4H-SiC (space group P63mc), Mg on Si's site next to vanadium (V, which isn't a vacancy) on Si's site, 4H polytype, charge 0, spin 1/2, on the hexagonal site of Si and the quasi-cubic site of Si, about C1 symmetry, nucleus: C with 3 Si at 1.85 to 1.86 Å and 1 Mg at 2.16 Å, with the most spin by HSE => isotropic ¹³C hyperfine coupling a 41.5 MHz, axial ¹³C hyperfine coupling b (A∥ = a + 2b) 45.0 MHz, net spin on the atom (in its Voronoi cell) 0.471 electrons, net s spin on the atom (in its PAW sphere) 0.014 electrons, net p spin on the atom (in its PAW sphere) 0.253 electrons
C (space group Fd-3m), S on C's site next to S on C's site, charge -1, spin 1/2, about Cs symmetry, nucleus: C with 3 C at 1.50 to 1.52 Å and 1 S at 1.78 Å, 1.78 Å from the atom with the most spin, mean of 2 alike by HSE => isotropic ¹³C hyperfine coupling a 20.1 MHz, axial ¹³C hyperfine coupling b (A∥ = a + 2b) 3.54 MHz, net spin on the atom (in its Voronoi cell) 0.036 electrons, net s spin on the atom (in its PAW sphere) 0.003 electrons, net p spin on the atom (in its PAW sphere) 0.013 electrons